Calculated properties

Ba2GaNbO6 (#25) | r²SCAN (remark: doubtful) | m_e*: 0.71 m0
Si5GeN8 (#9) | LAK | calculated band gap E_g: 5.24 eV